{"compound": "Si(100)-2×1 with the dangling bond of every dimer atom saturated by one I", "system": "etch step (*Si)2(*SiI)SiI + I2(g) → (*Si)(*SiI)SiI2 + *SiI (I2 breaking the Si-Si back bond), 1.18 nm² cell", "method": "HSE06-D3(BJ)//r²SCAN+rVV10 with a ωB97M-V cluster correction", "remark": "not checked against measurements; includes the strain of a crowded layer", "adsorption energy before reaction (negative if bound) [eV]": -0.32}
{"compound": "a-SiO2 with 4.1 OH/nm²", "system": "etch step (*O)3SiF + H(g) → (*O)2SiF• + *OH (H• breaking the Si-O back bond, from the O side), at a site where one Si atom starts bonded to F at 1.58, O at 1.60, O at 1.61, O at 1.63 Å, 1.45 nm² cell", "method": "RPBE//r²SCAN+rVV10", "remark": "not checked against measurements; one patch of a glass that a learned potential made; one site of one small amorphous model; the reference surface relaxed to a lower form; the surface is metastable, as it has a lower form", "adsorption energy before reaction (negative if bound) [eV]": 0.17, "reaction energy (from the separated reactants to the product) [eV]": -0.56}